Within MACE-MPA-0 (machine-learned potential), Pd7Sb in Fm-3m is found to have a speed of sound (longitudinal, polycrystalline) of 4.291 km/s, an aggregate shear-wave velocity VS of 1.935 km/s and a θD from elastic constants of 258.0 K.

Ti3Cu2Al in P4/mmm was studied in vdW-DF-cx, where its near-Fermi-level density of states (DOS, window half-width ≈ 0.2 eV) equals 1.028 states/eV per atom.

KNaTiWN4 in I-4, no. 82 was studied in HSE, where its mean atomic volume equals 16.1 Å³/atom.

Within HSE, Pb4CdS3Se2 in I4mm, no. 107 is found to have a theoretical band gap Eg of 0.77 eV.

B3N2P in C222 (at 3 GPa) was studied in GFN1-xTB (tight binding), where its theoretical Eg^dir equals 3.555 eV.

Within HSE, Cu3Zn2Al in Cmmm, no. 65 (on the lattice of Au3Zn2Al) is found to have a lowest Γ-point phonon frequency excluding acoustic modes (imaginary reported as negative) of 23.61 cm⁻¹.

MgCu2HfTe4 in I-42m, no. 121 (-3% biaxial strain in the (001) plane) was studied in LC-ωPBE, where its theoretical band gap Eg equals 6.02 eV.

TaRh in Cmcm, no. 63 was studied in GGA-PBEsol, where its E_form equals -0.44 eV/atom.

Within r²SCAN, La4S2TeSeH4 in C2/m, no. 12 (+1.5% biaxial strain in the (010) plane, other dimensions held) is found to have a mean distance to the closest neighbouring atom of 2.632 Å, a shortest bond length from S to its first coordination sphere of 3.041 Å and a first-shell S bond distance (max.) of 3.133 Å.

Within HSE, TiIrP in F-43m, no. 216 (at 2 GPa) is found to have a mean atomic volume of 15.7 Å³/atom.

Pd2AuIn2 in P3m1, no. 156 was studied in SCAN, where its near-Fermi-level density of states (DOS, window half-width ≈ 0.2 eV) equals 0.373 states/eV per atom.

V2Cu in Fmmm, no. 69 was studied in GGA-PBEsol, where its mean atomic volume equals 12.4 Å³/atom.